Simulation summary

Crystal & System & Theory & Remark & Infrared intensity (per cell, field normal to the surface) [km/mol] \\
\hline
otherwise H-covered Si(110) & band of the rock of CH3 bonded to Si (mixed with the wag of SiH2 bonded to C and Si; the higher in wavenumber of 2 such; 2 modes per cell) at the reacting site after the step SiH3CH3(g) → SiH2CH3* + H* (at two bonded surface atoms (bare Si and bare Si)), 1.3 nm² cell & PBEsol & not checked against measurements; the product may have lower forms & 84 \\
amorphous SiO2 surface with 4.1 OH groups per nm² & band of the umbrella of CH3 bonded to N (mixed with the antisymmetric deformation of CH3 bonded to Si; 2 modes per cell) at the reacting site before the step O-H* + O-SiMe2(NMe2)* → (O)2SiMe2* + HNMe2 (earlier: SiMe2(NMe2)2 binds at O-H and loses NMe2 as HNMe2), simulation cell of 1.5 nm² & r2SCAN+rVV10 & not checked against measurements; one small patch, and a learned potential made the glass & 0.4 \\